## W (110), bare, tricarbonyl(trimethylenemethane)ruthenium adsorbed on a full inhibitor layer of aniline (bound by aniline → C6H6N* + ½ H2; 2.7 per nm²), less one molecule per cell,, 1.48 nm² cell
r2SCAN+rVV10 results
remark: not checked against measurements
molecular adsorption energy (negative if bound): -3.24 eV

## clean TiN(100), Mo(CO)6 adsorbed on a full inhibitor layer of isopropanol (bound by iPrOH → C3H7O* + ½ H2; 5.0 per nm²), less one molecule per cell,, 1.78 nm² cell
r2SCAN+rVV10 results
remark: not checked against measurements
molecular adsorption energy (negative if bound): -0.42 eV

## amorphous HfO2 with 6.7 OH per nm², Hf(NO3)4 adsorbed on a full inhibitor layer of acetic acid (bound by AcOH + OH* → C2H3O2* + H2O; 6.7 per nm²), 1.19 nm² cell
r2SCAN+rVV10 results
remark: not checked against measurements; one patch of a glass that a learned potential made
molecular adsorption energy (negative if bound): -1.76 eV